{"compound": "copper mercury indium telluride CuHg2InTe4", "space_group": "Cm, no. 8", "system": "+3.6% biaxial strain parallel to (010)", "method": "PBEsol", "remark": "without LO-TO splitting", "highest-frequency Γ mode without LO–TO splitting [cm^-1]": 157}
{"compound": "beryllium phosphide BeP", "space_group": "C2/m, no. 12", "method": "r2SCAN", "density of states N(E) averaged over approximately EF ± 0.2 eV [states/eV per atom]": 0.128}
{"compound": "Al5P2AsSb2", "space_group": "R3m, no. 160", "method": "PET-OMat-S (machine-learned potential)", "atomic volume [Å³ per atom]": 24.9}
{"compound": "indium copper antimonide InCuSb", "space_group": "F-43m, no. 216", "method": "LDA", "remark": "without LO-TO splitting", "highest-frequency Γ mode without LO–TO splitting [cm^-1]": 128}
{"compound": "Pt4Al3Sn5", "space_group": "P-43m", "method": "TPSS", "remark": "doubtful", "density of states N(E) averaged over approximately EF ± 0.4 eV [states/eV per atom]": 0.253}
{"compound": "aluminum tin sulfide AlSnS2", "space_group": "R-3m, no. 166", "method": "PBEsol", "density of states N(E) averaged over approximately EF ± 0.2 eV [states/eV per atom]": 0.176, "average vF [10⁵ m/s]": 8.675, "G_VRH [GPa]": 26.97, "E_Hill [GPa]": 71.66, "C11 [GPa]": 124.2, "C12 [GPa]": 42.32}
{"compound": "Si5CGe4", "space_group": "I-4m2, no. 119", "system": "+1.2% shear deformation between [110] and [001]", "method": "LDA", "density of states N(E) averaged over approximately EF ± 0.2 eV [states/eV per atom]": 0.067}
{"compound": "Cd3AsBr3", "space_group": "Pm, no. 6", "method": "OFR2", "atomic volume [Å³ per atom]": 31.6}
{"compound": "niobium ruthenium silicide NbRuSi2", "space_group": "P4/nmm, no. 129", "method": "r2SCAN", "E_f [eV atom⁻¹]": -0.39}
{"compound": "Sr4BeCdP2As2", "space_group": "Pm, no. 6", "method": "HSE06", "theoretical bandgap energy [eV]": 1.04}
{"compound": "InN", "space_group": "R3m", "method": "sX-LDA", "theoretical bandgap energy [eV]": 0.17, "experiment": "InN (P63mc): band gap = 0.67 eV"}
{"compound": "Ca2H3Br", "space_group": "P-3m1, no. 164", "method": "PBEsol", "remark": "without LO-TO splitting", "highest-frequency Γ mode without LO–TO splitting [cm^-1]": 1062}